## rhombohedral LaAlO3 (R-3c), B on O's site
DFT (r2SCAN) results
Bader charge of the B atom (defect charge +5): 2.35 e
Bader charge of the B atom (defect charge +3): 0.89 e
Bader charge of the B atom (defect charge +2): 0.40 e
Bader charge of the B atom (defect charge -1): -1.74 e
Bader charge of the B atom (defect charge -2): -2.03 e
Bader charge of the B atom (defect charge -3): -2.33 e

## Zn/La co-doped BaTiO3 perovskite (1 Zn replacing Ti and 2 La replacing Ba per 8 f.u.), lowest arrangement found, stress-free, space group Cm, pseudocubic axes a ≤ b ≤ c, single domain at 0 K and fixed strain
r2SCAN+rVV10 with PBEsol's Born charges and ε∞ results
remark: this method missed its lab check; seems to include a switch that may be irreversible; the cell is polar, so this may be a frozen ferroelectric's response
permittivity between fields of ±1 MV/cm (along a): 186
polarization induced by 1 MV/cm (along a, in the stiffer sense): 10.23 μC/cm²
energy density stored at 1 MV/cm (along a, in the stiffer sense): 4.09 J/cm³
polarization induced by 1 MV/cm (along a, in the softer sense): 22.46 μC/cm²
energy density stored at 1 MV/cm (along a, in the softer sense): 4.68 J/cm³

## additional N atom in a-W64B20N16, in one cell, at the highest saddle of the easiest endless path, with nearby atoms W 1.98, W 2.00, W 2.12 Å away, without zero-point energy
DFT (r2SCAN) results
remark: not checked against measurements; a cell of the glass isn't fully settled; the settled glass's own saddles weren't calculated, which makes the barrier unsure; exchange with the host's own atoms wasn't searched, and may be easier; for H in metallic glasses such barriers are mostly above the measured ones; a learned potential made the glass
activation energy of permeation (per atom, from N2 gas): 1.24 eV

## SiF4 adsorbed on fluorinated anatase TiO2(101), with 5.2 terminal F and 5.2 bridging F per nm², coverage 0.86 per nm², intact
r2SCAN+rVV10 results
remark: not checked against measurements
adsorption energy (negative if bound): -0.30 eV